PBEsol predicts that Ge substituting for Sb (site 6 of 6) in In2Ga3AlSb6 (P3m1) (1 in 18) has an energy of substitution of 0.6 eV.
LAK predicts that a Te dopant on a P site in Al₂PAs (#156) ((0001)-oriented, in-plane biaxial strain of +1.2%, 1 of 9 sites doped) (remark: doubtful: it includes the strain energy of another functional's geometry) has an energy of substitution of 2.1 eV.